Simulation summary

Within hybrid DFT (HSE06), a pair made of scandium replacing hafnium and nitrogen replacing oxygen (Sc_{Hf}–N_{O}) in o-hafnium oxide (Pca2_1) (charge +3, spin 1/2, on the O site with 3 Hf at a mean 2.10 Å, about C1 symmetry, nucleus: O with 4 Hf at 2.11 to 2.34 Å, 3.61 Å from the atom with the most spin) (remark: the electron may be partly the host's own) is found to have a smallest-magnitude principal value of the ¹⁷O hyperfine tensor of -1.61 MHz, a principal component of A(¹⁷O) with the second-largest magnitude of -1.65 MHz, a ¹⁷O HFC principal value A_ii (greatest in magnitude) of -6.39 MHz and a core correction A_1c to the ¹⁷O Fermi-contact hyperfine coupling of 1.15 MHz.

A pair made of silicon replacing aluminum and calcium replacing aluminum (Si_{Al}–Ca_{Al}) in α-alumina (charge +1, spin 1/2, about C1 symmetry, nucleus: O with 3 Al at 1.86 to 1.94 Å, 1 O at 2.12 Å and 1 Ca at 2.13 Å, 2.12 Å from the atom with the most spin) was studied in hybrid DFT (HSE06), where its smallest-magnitude principal value of the ¹⁷O hyperfine tensor equals 0.23 MHz, its principal component of A(¹⁷O) with the second-largest magnitude equals -0.34 MHz, its ¹⁷O HFC principal value A_ii (greatest in magnitude) equals -213 MHz and its core correction A_1c to the ¹⁷O Fermi-contact hyperfine coupling equals 59.1 MHz.